Computed values

compound  case  theory  remark  length of the shortest aluminum–aluminum bond [Å]  Al-Al bond length (max) [Å]  r(Al_surf–Mo_ads) [Å]
bare Al(111)  surface Al atom (bonded to 9 Al, and to Mo of the adsorbate; 0.1 Å above the adsorbate-free surface's top heavy atom; one of 3 alike) beside the adsorbed product of the step Mo(CO)6 → Mo(CO)5* + CO*, coverage 0.91 per nm²  r2SCAN+rVV10  the product may have lower forms  2.82  2.94  3.04